Calculated properties

With PET-MAD-S 1.6 (machine-learned potential), we obtain for a neutral Au-on-Sn antisite in Pd9AuSn2 (space group P4/mmm) (24-atom cell, from the pure elements) an E_f of 1.8 eV.
Calculations on Ga substituting for Pb in Pb2Ti3O8 (space group P-1) (1 in 4) with vdW-DF-cx (remark: doubtful: it includes the strain energy of another functional's geometry) yield a substitution energy E_sub of 0.5 eV.